First-principles data

[r2SCAN+SOC] Hf2Ru6C (Fm-3m), neutral Ru vacancy, 36-atom cell: density of electronic states g(E) within roughly 0.4 eV on either side of the Fermi level = 0.889 states/eV per atom
[PBEsol+DMFT] Hf₅Ti₂C₇ (C2/m), neutral C vacancy (V_C) (site 4 of 4), 42-atom host supercell: largest local d moment surviving at long times in the paramagnet = 0.034 μB, maximum instantaneous local moment of a d shell = 1.485 μB
[DFT (r2SCAN)] Mo₄Ru₅Rh₃Co₄ (Fmm2) (remark: doubtful: it includes the strain energy of another functional's geometry): excess enthalpy over a mechanical mixture of Pmm2 MoRu₂Co and Pmm2 MoRh₂Co = -0.535 meV per atom
[hybrid DFT (HSE06)] Chevrel-phase Mo₃S₄, F replacing S (F_S) (4-fold site), site fraction 1/16 (remark: doubtful: it includes the strain energy of another functional's geometry): substitutional energy = -1.15 eV
[HSE12] Ta₅Co (100) (Cmmm), 9.1-Å-thick slab: vacuum work function = 4.75 eV
[BEEF-vdW] MgZr₃N (Pm3̄m), neutral Mg-on-Zr antisite defect (Mg_Zr), 35-atom host supercell: density of electronic states g(E) within roughly 0.4 eV on either side of the Fermi level = 0.581 states/eV per atom
[DFT (r2SCAN)] Sc₆Cu₅Zn (010) (Cmmm), 6.8-Å-thick slab (remark: doubtful): density of electronic states g(E) within roughly 0.2 eV on either side of the Fermi level = 0.850 states/eV per atom
[DFT (PBEsol)] BaSrNCl (112̄0) (R3m), 11.8-Å-thick slab: IP = 2.39 eV
[DFT (PBEsol)] Zr₈Ir₅RhCo₂ (Cm): volume = 17.4 Å^3/atom
[PET-OMat-S (machine-learned potential)] AcTlI, neutral I vacancy (V_I) in a sheet, 24-atom cell, chemical potentials of the pure elements: energy of formation = 3.11 eV
[TM] HfPd₂Au (110) (P4/mmm), 4.8-Å-thick slab: theoretical bandgap = 0.00 eV
[OFR2] Zr₆Ga₂Al (101̄0) (P6̄2m), 19.5-Å-thick slab: density of electronic states g(E) within roughly 0.2 eV on either side of the Fermi level = 1.351 states/eV per atom
[HISS] Co₃PtNi₂, (001) thin film, thickness ≈ 10 Å, Cu substituted for the outermost Co: theoretical bandgap = 0.00 eV
[hybrid DFT (HSE06)] Rb2Li2Zn2Te3S (C2): theoretical bandgap = 2.38 eV
[DFT-LDA] TiPt2Zn2 (C2/m), (001) surface, 8.8 Å film (remark: doubtful: it includes the strain energy of another functional's geometry): surface energy σ = 2.04 J m-2
[PBEsol+DMFT] LiLa₂FeO₆ (R3̄) (remark: not the ground state): largest local d moment surviving at long times in the paramagnet = 2.838 μB, maximum instantaneous local moment of a d shell = 3.106 μB
[DFT (PBEsol)] RbMnI₃ (P1̄), neutral Li interstitial defect (Liᵢ), 30-atom host supercell: largest displacement of a host atom = 0.794 Å
[DFT (r2SCAN)] RhIn2 (I4/mcm), neutral In-on-Rh antisite, 24-atom cell: average outward relaxation of the first-neighbor shell around the defect = 0.129 Å, largest displacement of a host atom = 0.329 Å
[rVV10] ordered PtS₀.₅Se₁.₅ (Cm), freestanding sheet, 1 ML (remark: doubtful): IP = 6.01 eV
[WC] Ge₆Si₃C (Cm): density of electronic states g(E) within roughly 0.4 eV on either side of the Fermi level = 0.070 states/eV per atom
[hybrid DFT (HSE06)] ScCu₂Al₃ (P6/mmm): density of electronic states g(E) within roughly 0.4 eV on either side of the Fermi level = 0.238 states/eV per atom
[DFT (PBEsol)] CaRh2GaSi (P4/nmm): elastic stiffness coefficient c33 = 189.9 GPa, elastic stiffness coefficient c44 = 45.51 GPa, Poisson's ratio νH in the Hill approximation = 0.342, vL (polycrystal) = 5.416 km s⁻¹, S-wave velocity of the polycrystalline material = 2.652 km s⁻¹, Debye temperature (elastic) = 345.9 K
[DFT (PBEsol)] Au₂Al (010) (Cmc2₁), 8.9-Å-thick slab: vacuum work function = 4.73 eV
[SevenNet-l3i5 (machine-learned potential)] SrLa4Mg (P4/mmm): volume = 37.1 Å^3/atom